Calculated properties

| crystal | space group | system | theory | density of states within about 0.2 eV of the Fermi energy [states/eV per atom] | Fermi velocity averaged over the Fermi surface [10⁵ m/s] |
|---|---|---|---|---|---|
| 4H-Ag | P63/mmc | +2% uniaxial strain along [11-20], other dimensions held | HSE06 hybrid DFT | 0.242 | 15.66 |